cadmium sulfide [R3m] (+2.25% equibiaxial strain in (0001), other strain components zero) was studied in Stillinger-Weber (force field), where its lowest Γ-point phonon frequency excluding acoustic modes (imaginary reported as negative) equals 53.04 1/cm.

Within r²SCAN, Pd4CuAl3 [P4/mmm] is found to have a DOS near EF (about ±0.2 eV) of 0.332 states/eV per atom.